Simulation summary

Sc2NiGa [Fm-3m] by r2SCAN → L* value 70, a* -1, b* coordinate in CIELAB colour space -7, CIE 1976 a,b chroma 7
AlSnS2 (aluminum tin sulfide) [R-3m] by r2SCAN → L* value 72, a* -3, b* coordinate in CIELAB colour space 12, CIE 1976 a,b chroma 12